We ran r²SCAN on SrV2PdO8 [P-3] and found that its cell volume per atom is 13.4 Å³ per atom.
When HfGeSi2O8 [Immm] is calculated with r²SCAN, the density ρ is 6.422 g/cc, the average distance from each atom to its closest neighbor is 1.824 Å, the lattice parameter a is 5.758 Å, the b is 6.151 Å, the unit-cell parameter c is 6.356 Å and the mean bond length between the Hf site and its 6 nearest neighbours is 2.026 Å.
We ran GFN1-xTB (tight binding) on ordered InP0.4As0.6 [Cm] (under an applied pressure of 1.5 GPa) and found that its cell volume per atom is 26.8 Å³ per atom.
We ran r²SCAN on BaZnInSn [R3m] and found that its cell volume per atom is 30.4 Å³ per atom.
When ordered RuGa0.5Al0.5 [P4/mmm] is calculated with PBEsol, the ΘD (elastic) is 483.6 K.
We ran HSE06 on A15 V3Ir [Pm-3n] (-1.5% uniaxial strain along [001]) (remark: without LO-TO splitting) and found that its maximum zone-center phonon frequency (no LO-TO splitting) is 341 cm-1.
We ran r²SCAN+D3(BJ) on ordered AlTe0.25Se0.25S0.5 [R3m] (remark: without LO-TO splitting) and found that its maximum zone-center phonon frequency (no LO-TO splitting) is 471 cm-1.
We ran PET-OMAD-S (machine-learned potential) on Na2Ag2Br3I [P4/mmm] and found that its G_VRH is 11.35 GPa, its Young's modulus E in the Hill approximation is 30.53 GPa, its maximum zone-centre vibrational frequency of the computational cell is 209.3 cm-1, its Poisson's ratio (Hill) is 0.345, its longitudinal sound velocity vl (polycrystalline) is 3.058 km s⁻¹ and its transverse elastic wave velocity in the polycrystal is 1.488 km s⁻¹.
When rutile tin dioxide [P42/mnm] is calculated with r²SCAN, the lattice parameter a is 4.766 Å, the unit-cell parameter c is 3.208 Å, the density ρ is 6.869 g/cc, the average distance from each atom to its closest neighbor is 2.062 Å, the shortest O–X distance (X in the first shell) is 2.062 Å and the longest O bond length in the first coordination shell is 2.070 Å. In the lab, it shows a = 4.737, c = 3.186 Å (rutile, low temperature) and a density of 7 g/cm³ (288 to 298 K).
We ran PET-OMat-S (machine-learned potential) on MnNbPt2 [P4/mmm] and found that its wavenumber of the lowest-lying optical phonon at the Brillouin zone centre (negative if imaginary) is 82.59 cm-1.
When NiAs-type PtSn ((0001)-plane biaxial strain: -1.5%) is calculated with LDA, the calculated band gap is 0.00 eV. As measured, unstrained PtSn (B8_1, P63/mmc) has a band gap of 0 eV (a metal, no gap).
We ran HSE06 on YPd2As2 [P-3m1] (using the YCu2As2 cell parameters) and found that its density of states N(E) averaged over approximately EF ± 0.2 eV is 0.469 states/eV per atom.
We ran r²SCAN on K2SeO3 [P-3m1] and found that its harmonic average of the effective mass of holes over crystal directions is 3.694 m0 and its maximum zone-centre vibrational frequency of the computational cell is 833.5 cm-1.
We ran PBEsol on MgYIr2Ga2 [P-3m1] ((0001)-plane biaxial strain: -2%) and found that its wavenumber of the lowest-lying optical phonon at the Brillouin zone centre (negative if imaginary) is 70.47 cm-1.
We ran WC on MnTe [F-43m] (remark: not the ground state) and found that its total magnetic moment per atom is 2.48 μ_B/atom.
When ordered In0.2Al0.8Sb0.2P0.8 [Cm] is calculated with r²SCAN, the cell volume per atom is 23.1 Å³ per atom.